Calculated properties

Ni<sub>7</sub>Zn<sub>3</sub> [C2/m], (010)-oriented surface, 5.4 Å film; HSE06 (remark: doubtful); electron work function: 4.09 eV
CaPtAl [P-62m]; PBEsol; bulk modulus K: 94 GPa
TaWGe [P-62m], (10-10)-oriented surface, 18.3 Å film; optB88-vdW; near-Fermi-level density of states (DOS, window half-width ≈ 0.2 eV): 0.488 states/eV per atom
RuCu<sub>4</sub>Al<sub>2</sub> [I4mm]; r²SCAN; near-Fermi-level density of states (DOS, window half-width ≈ 0.4 eV): 0.647 states/eV per atom
BiTeS [C2/m], (110)-oriented surface, 8.2 Å film; r²SCAN; ionization potential (IP): 4.23 eV
Pd6AuSb2 [C2/m], neutral Au vacancy, 36-atom cell; HSE06; near-Fermi-level density of states (DOS, window half-width ≈ 0.4 eV): 0.326 states/eV per atom
FeCo<sub>4</sub> [P-3m1]; r²SCAN (remark: without LO-TO splitting); maximum zone-center phonon frequency (no LO-TO splitting): 324 1/cm
PuGe3 [Pm-3m], (111) surface, 9.7 Å film; SevenNet-0 (machine-learned potential) (remark: not the ground state); surface energy per unit area: 0.64 J/m^2
LaPt [Fm-3m], (110)-oriented surface, 16.8 Å film; r²SCAN; surface energy per unit area: 1.08 J/m^2
TaV<sub>2</sub>W<sub>3</sub> [P4/mmm], (101)-oriented surface, 11.8 Å film; r²SCAN+SOC; electron work function: 3.96 eV
NiPtLi12 [P2/m]; PET-OMat-S (machine-learned potential); bulk modulus K: 24 GPa
K2NiF4-type Sr<sub>2</sub>RuO<sub>4</sub>, N at the O position (NO) (next to 1 Ru), 1 in 20; HSE06; near-Fermi-level density of states (DOS, window half-width ≈ 0.4 eV): 0.152 states/eV per atom
Ti<sub>2</sub>VCN<sub>2</sub> [I4/mmm]; HISS; calculated band-gap energy: 0.00 eV
face-centered cubic Rh, (001)-oriented surface, 9.4 Å film; r²SCAN; near-Fermi-level density of states (DOS, window half-width ≈ 0.2 eV): 1.467 states/eV per atom
NbW<sub>3</sub>Mo<sub>6</sub> [P2<sub>1</sub>/m]; HSEsol; calculated band-gap energy: 0.00 eV
Ti6CoNi5 [C2/m]; MACE-MPA-0 (machine-learned potential); cell volume per atom: 13.9 Å3/atom
Ta3TiMo2Pt2 [I4mm]; HSE06; cell volume per atom: 16.3 Å3/atom
InAlPSb [Cm], neutral P vacancy (VP) (site 2 of 4), 32-atom cell; r²SCAN0 (remark: doubtful: a hybrid seldom loses a moment, so this one has probably kept a false state from its start); calculated widest DOS gap near the Fermi level E<sub>F</sub>: 0.298 eV; calculated energy separation between the highest filled and lowest empty states: 0.000 eV; net spin magnetic moment per cell: 0.000 μB; highest spin moment of any atom: 0.000 μB
MgV4S8 [F-43m]; LDA; highest spin moment of any atom: 1.113 μB
Pd<sub>6</sub>Ge<sub>2</sub>As [P-62m], (10-10)-oriented surface, 5.9 Å film; PBEsol; surface energy per unit area: 1.56 J/m^2
thortveitite-type Y<sub>2</sub>Si<sub>2</sub>O<sub>7</sub>; evGW@r²SCAN; calculated widest DOS gap near the Fermi level E<sub>F</sub>: 7.657 eV; calculated energy separation between the highest filled and lowest empty states: 7.657 eV
Au<sub>2</sub>GeO<sub>3</sub> [Cc]; TM; strong-absorption edge at α = 10 × 10⁴ cm⁻¹: 2.652 eV; R(589 nm): 21.71 %; refractive index at 589 nm: 2.729; imaginary part of the refractive index at 589 nm: 0.197; refractive index at 193 nm: 1.762; imaginary part of the refractive index at 193 nm: 1.229
SnSi5C2Ge4 [P3m1], neutral Ge vacancy (site 2 of 4), 36-atom cell; r²SCAN; mean radial displacement of the defect's first coordination shell (positive outward): -0.319 Å; maximum change in position of a host atom: 0.383 Å
LaWB<sub>4</sub> [Cmmm]; r²SCAN; near-Fermi-level density of states (DOS, window half-width ≈ 0.4 eV): 0.093 states/eV per atom
SrCu<sub>2</sub>O<sub>4</sub> [I4<sub>1</sub>/a], Se at the O position (SeO), 1 in 16; r²SCAN+rVV10; calculated widest DOS gap near the Fermi level E<sub>F</sub>: 0.495 eV; calculated energy separation between the highest filled and lowest empty states: 0.495 eV
Ge<sub>2</sub>SnSi<sub>3</sub>C<sub>6</sub> [P1]; PBEsol; cell volume per atom: 12.1 Å3/atom
VCo<sub>3</sub> [Pm-3m], (111)-oriented surface, 4.0 Å film; PBEsol+SOC (remark: doubtful); surface energy per unit area: 2.81 J/m^2
Ag5InSn2 [I4/mmm], Cd substituting for In, 1 in 4; PBEsol; near-Fermi-level density of states (DOS, window half-width ≈ 0.4 eV): 0.308 states/eV per atom
Sc<sub>5</sub>ZrRh<sub>4</sub> [P4/mmm]; PET-OMat-S (machine-learned potential); bulk modulus K: 110 GPa
BaAu<sub>2</sub> [I4<sub>1</sub>/amd], (110)-oriented surface, 7.8 Å film; HSE06 (remark: doubtful: the k-mesh, or the interpolation on it, may be too coarse); near-Fermi-level density of states (DOS, window half-width ≈ 0.2 eV): 0.263 states/eV per atom
SrPtAuAl<sub>5</sub> [Imm2], (100)-oriented surface, 10.3 Å film; r²SCAN; near-Fermi-level density of states (DOS, window half-width ≈ 0.2 eV): 0.381 states/eV per atom
Hf<sub>12</sub>ZrAl<sub>3</sub> [P4/mmm], neutral Hf vacancy (VHf) (site 4 of 5), 32-atom cell, from the pure elements; SCAN+rVV10 (remark: doubtful: it includes the strain energy of another functional's geometry); formation energy E<sub>f</sub>: 2.63 eV